Simulation summary

We ran mBEEF on Cu2TeCl6 in No. 148 (remark: doubtful) and found that its hole eff. mass (directional harmonic avg.) is 7.270 m0. When Ga2AgLiS4 in No. 82 is calculated with rSCAN (remark: doubtful), the hole eff. mass (directional harmonic avg.) is 1.804 m0. We ran r²SCAN on Zn7S3Te2Se2 in No. 44 and found that its hole eff. mass (directional harmonic avg.) is 0.321 m0 and its alloy formation enthalpy from the Imm2 parent compounds Zn7S3Te4 and Zn7S3Se4 is 7.332 meV per atom. We ran r²SCAN on Cd2Ag3CuI8 in No. 5 (remark: doubtful: two programs disagree under PBEsol) and found that its hole eff. mass (directional harmonic avg.) is 0.928 m0.